Simulation summary

crystal & space group & case & method & remark & harmonic mean of the directional hole effective masses [m₀] \\
\hline
NaIn2Br3 & C2/c & C2 order with 56% unlike pairs & EV93 & doubtful & 0.790 \\